{"compound": "gas-phase ligand exchange Rh(EtCp)(CO)2 + Al(CH3)3 → Rh(CH3)(CO)2 + Al(EtCp)(CH3)2", "method": "PW6B95-D3(BJ)//ωB97X-D3(BJ)", "remark": "not checked against measurements", "ΔH_rxn at 298 K [kJ mol⁻¹]": 144.7}
{"compound": "the gas-phase ligand exchange Zr(N(CH3)2)4 + AlCl3 → Zr(N(CH3)2)3Cl + Al(N(CH3)2)Cl2", "method": "PW6B95-D3(BJ)//ωB97X-D3(BJ)", "remark": "not checked against measurements", "ΔH_rxn at 298 K [kJ mol⁻¹]": -71.6}
{"compound": "gas-phase protolysis Ti(CH3)(NH2)Cp2 + NH3 → Ti(NH2)2Cp2 + CH4", "method": "PBE0-D3(BJ)//ωB97X-D3(BJ)", "remark": "the same calculation in ωB97M-V missed its lab check on transition metals' reaction enthalpies", "ΔH_rxn at 298 K [kJ mol⁻¹]": -55.8}
{"compound": "gas-phase addition Mo((CH3)3CN)2Cl2 + BH3 → MoH(BH2NC(CH3)3)((CH3)3CN)Cl2", "method": "ωB97M-V//ωB97X-D3(BJ)", "remark": "not checked against measurements; a species has a lower, rearranged form", "ΔH_rxn at 298 K [kJ mol⁻¹]": -100.8, "ΔG_rxn (100 °C, 1 bar) [kJ mol⁻¹]": -42.2, "ΔG_rxn (200 °C, 1 bar) [kJ mol⁻¹]": -26.6, "ΔG_rxn (300 °C, 1 bar) [kJ mol⁻¹]": -11.1, "ΔG_rxn (400 °C, 1 bar) [kJ mol⁻¹]": 4.3}
{"compound": "gas-phase protolysis NbH3Cp2 + HCOOH → NbH3(HCOO)Cp + CpH", "method": "ωB97M-V//ωB97X-D3(BJ)", "remark": "this method missed its lab check on transition metals' reaction enthalpies", "ΔH_rxn at 298 K [kJ mol⁻¹]": 93.1, "ΔG_rxn (100 °C, 1 bar) [kJ mol⁻¹]": 80.6, "ΔG_rxn (200 °C, 1 bar) [kJ mol⁻¹]": 77.5, "ΔG_rxn (300 °C, 1 bar) [kJ mol⁻¹]": 74.3, "ΔG_rxn (400 °C, 1 bar) [kJ mol⁻¹]": 71.2}
{"compound": "gas-phase formation of Ga(C2H5)3 and Zn(C2H5)F from Ga(C2H5)2F and Zn(C2H5)2 via ligand exchange", "method": "PBE0-D3(BJ)//ωB97X-D3(BJ)", "remark": "not checked against measurements", "ΔH_rxn at 298 K [kJ mol⁻¹]": 13.3}
{"compound": "the gas-phase protolysis Nb((CH3)3CN)(N(CH3)2)3 + HI → Nb((CH3)3CN)(N(CH3)2)2I + HN(CH3)2", "method": "PBE0-D3(BJ)//ωB97X-D3(BJ)", "remark": "the same calculation in ωB97M-V missed its lab check on transition metals' reaction enthalpies", "ΔH_rxn at 298 K [kJ mol⁻¹]": -104.9}
{"compound": "gas-phase formation of PtHF5 and SiF(CH3)3 from PtF6 and SiH(CH3)3 via ligand exchange", "method": "PBE0-D3(BJ)//ωB97X-D3(BJ)", "remark": "not checked against measurements; a species has a lower, rearranged form; strong spin-orbit coupling is left out", "ΔH_rxn at 298 K [kJ mol⁻¹]": -247.8}
{"compound": "gas-phase protolysis Ti(N(CH3)2)3Cp + HI → Ti(N(CH3)2)2CpI + HN(CH3)2", "method": "PW6B95-D3(BJ)//ωB97X-D3(BJ)", "remark": "the same calculation in ωB97M-V missed its lab check on transition metals' reaction enthalpies", "ΔH_rxn at 298 K [kJ mol⁻¹]": -110.0}
{"compound": "gas-phase reaction Ru(chd)(CO)2 + cyclo[NHSiH2NHSiH2] → RuH(cyclo[NSiH2NHSiH2])(chd)(CO)2", "system": "second reactant: a molecular model of a silazane ring of two Si; surface modeled: silicon nitride; chd: 1,3-cyclohexadiene", "method": "PW6B95-D3(BJ)//ωB97X-D3(BJ)", "remark": "not checked against measurements; the pair has a much lower bound form, so the molecule may stay on the site instead; a structure keeps a stray imaginary mode", "ΔH_rxn at 298 K [kJ mol⁻¹]": 25.0}
{"compound": "gas-phase protolysis Cu(iPr-amd) + (CH3)3CNH2 → Cu((CH3)3CNH) + HiPr-amd", "system": "HiPr-amd: N,N'-diisopropylacetamidine, iPr-amd: N,N'-diisopropylacetamidinate", "method": "r2SCAN-D4//ωB97X-D3(BJ)", "remark": "the same calculation in ωB97M-V missed its lab check on transition metals' reaction enthalpies", "ΔH_rxn at 298 K [kJ mol⁻¹]": 58.8}
{"compound": "gas-phase abstraction NbH3Cp2 + CH3 → NbH2Cp2 + CH4", "method": "PBE0-D3(BJ)//ωB97X-D3(BJ)", "remark": "the same calculation in ωB97M-V missed its lab check on transition metals' reaction enthalpies", "ΔH_rxn at 298 K [kJ mol⁻¹]": -179.6}
{"compound": "gas-phase protolysis Rh(EtCp)(chd) + N2H4 → Rh(NH2NH)(chd) + EtCpH", "system": "EtCpH: 1-ethylcyclopentadiene, chd: 1,3-cyclohexadiene", "method": "PW6B95-D3(BJ)//ωB97X-D3(BJ)", "remark": "the same calculation in ωB97M-V missed its lab check on transition metals' reaction enthalpies", "ΔH_rxn at 298 K [kJ mol⁻¹]": 149.1}
{"compound": "gas-phase proton-transfer reaction InCl2F + HF → InClF2 + HCl", "method": "CCSD(T)//ωB97X-D3(BJ)", "ΔH_rxn at 298 K [kJ mol⁻¹]": 58.6}
{"compound": "gas-phase proton-transfer reaction SiHCl3 + CH3SH → SiHCl2SCH3 + HCl", "method": "PBE0-D3(BJ)//ωB97X-D3(BJ)", "ΔH_rxn at 298 K [kJ mol⁻¹]": 24.6}
{"compound": "gas-phase reaction Ru(cyclo[CHCHCHCHN])(EtCp) + Si(NH2)4 → Ru(cyclo[CHCHCHCHN])(NHSi(NH2)3) + EtCpH", "system": "second reactant: a molecular model of an amino group; surface modeled: silicon nitride; EtCpH: 1-ethylcyclopentadiene", "method": "PBE0-D3(BJ)//ωB97X-D3(BJ)", "remark": "not checked against measurements; the new group bends back onto the metal, which a surface may not allow", "ΔH_rxn at 298 K [kJ mol⁻¹]": 196.1}
{"compound": "gas-phase oxidative addition WCp2 + GeH4 → WH(GeH3)Cp2", "method": "PW6B95-D3(BJ)//ωB97X-D3(BJ)", "remark": "the same calculation in ωB97M-V missed its lab check on transition metals' reaction enthalpies; strong spin-orbit coupling is left out", "ΔH_rxn at 298 K [kJ mol⁻¹]": -205.0}
{"compound": "gas-phase abstraction reaction of Cl atoms with SiH(CH3)3 to give Si(CH3)3 and HCl", "method": "CCSD(T)//ωB97X-D3(BJ)", "ΔH_rxn at 298 K [kJ mol⁻¹]": -32.1}
{"compound": "gas-phase formation of AlClF2 and SiF(CH3)3 from AlF3 and SiCl(CH3)3 via ligand exchange", "method": "PBE0-D3(BJ)//ωB97X-D3(BJ)", "remark": "not checked against measurements", "ΔH_rxn at 298 K [kJ mol⁻¹]": -14.4}
{"compound": "vapor-phase oxidative addition (OA) step RhCl(CO)2 + GeH4 → RhH(GeH3)Cl(CO)2", "method": "CCSD(T)//ωB97X-D3(BJ)", "remark": "the same calculation in ωB97M-V missed its lab check on transition metals' reaction enthalpies", "ΔH_rxn at 298 K [kJ mol⁻¹]": -84.8}
{"compound": "bimolecular gas-phase abstraction step OH + SiCl(CH3)3 → H2O + SiCl(CH2)(CH3)2", "method": "CCSD(T)//ωB97X-D3(BJ)", "ΔH_rxn at 298 K [kJ mol⁻¹]": -70.1}
{"compound": "gas-phase proton-transfer reaction WO2(CH3O)Cl + CH3OH → WO2(CH3O)2 + HCl", "method": "ωB97M-V//ωB97X-D3(BJ)", "remark": "this method missed its lab check on transition metals' reaction enthalpies", "ΔH_rxn at 298 K [kJ mol⁻¹]": 8.5, "ΔG_rxn (100 °C, 1 bar) [kJ mol⁻¹]": 16.6, "ΔG_rxn (200 °C, 1 bar) [kJ mol⁻¹]": 19.2, "ΔG_rxn (300 °C, 1 bar) [kJ mol⁻¹]": 21.8, "ΔG_rxn (400 °C, 1 bar) [kJ mol⁻¹]": 24.4}
{"compound": "gas-phase proton-transfer reaction RhH(CO)4 + CH3CH2OH → Rh(CH3CH2O)(CO)4 + H2", "method": "r2SCAN-D4//ωB97X-D3(BJ)", "remark": "the same calculation in ωB97M-V missed its lab check on transition metals' reaction enthalpies", "ΔH_rxn at 298 K [kJ mol⁻¹]": 89.9}
{"compound": "gas-phase reaction MoOF4 + CH3CH(CH3)OH → MoO(CH3CH(CH3)O)F3 + HF", "method": "ωB97M-V//ωB97X-D3(BJ)", "remark": "this method missed its lab check on transition metals' reaction enthalpies", "ΔH_rxn at 298 K [kJ mol⁻¹]": -10.2, "ΔG_rxn (100 °C, 1 bar) [kJ mol⁻¹]": 0.6, "ΔG_rxn (200 °C, 1 bar) [kJ mol⁻¹]": 4.2, "ΔG_rxn (300 °C, 1 bar) [kJ mol⁻¹]": 7.7, "ΔG_rxn (400 °C, 1 bar) [kJ mol⁻¹]": 11.3}